Calculated properties

1. 3C-CSi, C-site Be, +4 charge state, Be relaxes to an interstitial-like position next to the vacated site: hybrid DFT (HSE06) (remark: from a small supercell, whose images affect the defect strongly) d(Be–Si) for the 7th closest Si atom among the neighbours of Be and of its initial site 4.03 Å, radial force constant for the 7th shortest Be–Si contact (counting Si atoms neighbouring Be or its unrelaxed site) 1.1 eV/Å²